Simulation summary

LDA predicts that a nanosheet of 1T-SnSSe (2-layer-thick film) has a cleavage energy of 0.19 J/m2. PET-MAD-S 1.6+D3(BJ) (machine-learned potential) predicts that a sheet of In2SeS (space group R3m) (1 layer) has a cleavage energy of 0.31 J/m2. PBE+D3(BJ) gives a sheet of HfVS4 (space group C2/m) (2 layers) a cleavage energy of 0.50 J/m2. r2SCAN+rVV10 gives a nanosheet of stannous oxide (space group Pmn21) (2-layer-thick film) a cleavage energy of 0.38 J/m2. PBE+D3(BJ) predicts that a sheet of Bi3SbTe6 (space group Cm) (2 layers) has a cleavage energy of 0.45 J/m2. LDA (VWN) gives a nanosheet of BiSbSe3 (space group R3m) (1 ML) (remark: doubtful: it includes the strain energy of another functional's geometry) a cleavage energy of 0.29 J/m2. PET-OMAD-S+D3(BJ) (machine-learned potential) gives a nanosheet of BiSbTe3 (space group R3m) (1 ML) a cleavage energy of 0.75 J/m2. PET-MAD-S 1.6+D3(BJ) (machine-learned potential) gives a nanosheet of Bi2SeTe2 (space group R3m) (2-layer-thick film) a cleavage energy of 0.36 J/m2.